Simulation summary

Q: What does DFT (LDA) give for the (010) surface of Cs2AgNbS4 in Fddd (14.1 Å film) (remark: doubtful: it includes the strain energy of another functional's geometry)?
A: The surface energy per unit area is 0.24 J m⁻².

Task: estimate the r2SCAN+SOC result for PbSnPo2(11-20) in No. 166 (9.2 Å film) (remark: doubtful: it includes the strain energy of another functional's geometry).
Answer: surface energy per unit area 0.19 J m⁻²